Crystal; Space group; System; Functional; Remark; Result; observed
Pt3Pd3Ag3CdIn2; Cmm2; -; r²SCAN; -; bulk modulus 148 GPa; -
V3Mo2; R-3m; 3 GPa; PBEsol; without LO-TO splitting; highest zone-center phonon 283 cm-1; -
Zr4PdPt3Ge4; P-43m; -; PBEsol; -; bulk modulus 155 GPa; -
Ta3Ru; Fm-3m; -; PBEsol; without LO-TO splitting; highest zone-center phonon 190 cm-1; -
In2O3; C2/m; with the lattice vectors of Sc2O3; PBEsol; -; "lowest optical phonon at the zone centre (negative if imaginary) 82.57 cm⁻¹; mean electronic relative permittivity 4.950; long-wavelength refractive index (mean over directions) 2.225"; unstrained In2O3 (Ia-3): electronic permittivity = 4.5, refractive index = 1.95 (at 1250 nm)
La3ZnN3; P4/mmm; -; PBEsol; -; formation energy -1.1 eV/atom; -
ordered PtS0.6SeTe0.4; P3m1; 4 GPa; r2SCAN+D3(BJ); -; change in volume -8.762 %; -
CaGeSeO6; P312; -; HSE06; -; "elastic constant C33 153.4 GPa; elastic constant C44 49.99 GPa; Poisson's ratio (Hill average) 0.271; longitudinal speed of sound in a polycrystal 6.940 km/s; transverse speed of sound in a polycrystal 3.890 km/s; elastic Debye temperature 569.9 K"; -
CsNa2LaCl6; R3; with the lattice vectors of CsNa2YCl6; r²SCAN; without LO-TO splitting; highest zone-center phonon 253 cm-1; -
MgSc2Se4; I-42m; with the lattice vectors of MgAl2Se4; GAM; -; static dielectric constant 9; -
Ga2Al2BAs5; R3m; -; r²SCAN; -; electron effective mass 0.10 m_e; -
AlBN2; Cm; -0.5% biaxial strain in the (010) plane; LDA; -; volume 8 Å³/atom; -